{"compound": "PtO2 (010)/orthorhombic CaSnO3 (001) heterostructure, coincidence cell 4", "method": "r2SCAN+rVV10 with HSE06 band edges", "valence-band edge of PtO2 above that of CaSnO3 [eV]": 1.94, "conduction-band edge of PtO2 above that of CaSnO3 [eV]": -0.151}